{"compound": "hafnium diboride", "space_group": "P6/mmm, #191", "system": "Be dissolved, rich limits set by the pure elements or spontaneous vacancies, ignoring other compounds", "method": "optB86b-vdW on r2SCAN geometries", "remark": "the same calculation in r2SCAN missed its lab check; may not be converged with the cell's size; this route is in doubt", "activation energy for Hf-vacancy-mediated diffusion at equilibrium under Hf-rich conditions, referenced to the most stable site [eV]": 14.44, "Q (V_Hf mechanism, equilibrium, B-rich, from the most stable site) [eV]": 6.63}
{"compound": "hafnium nitride", "space_group": "Fm-3m, #225", "system": "Ge dissolved, rich limits set by the pure elements or spontaneous vacancies, ignoring other compounds", "method": "optB86b-vdW on r2SCAN geometries", "remark": "the same calculation in r2SCAN missed its lab check", "activation energy for Hf-vacancy-mediated diffusion at equilibrium under Hf-rich conditions, referenced to the most stable site [eV]": 6.84, "Q (V_N mechanism, equilibrium, Hf-rich, from the most stable site) [eV]": 3.41, "Q (V_Hf mechanism, equilibrium, N-rich, from the most stable site) [eV]": 3.31, "activation energy for N-vacancy-mediated diffusion at equilibrium under N-rich conditions, referenced to the most stable site [eV]": 6.51}
{"compound": "hafnium carbide", "space_group": "Fm-3m, #225", "system": "Al dissolved, rich limits set by the pure elements or spontaneous vacancies, ignoring other compounds", "method": "DFT-r2SCAN", "remark": "this method missed its lab check; this route is in doubt", "activation energy for Hf-vacancy-mediated diffusion at equilibrium under Hf-rich conditions, referenced to the most stable site [eV]": 12.02, "Q (V_Hf mechanism, equilibrium, C-rich, from the most stable site) [eV]": 10.58}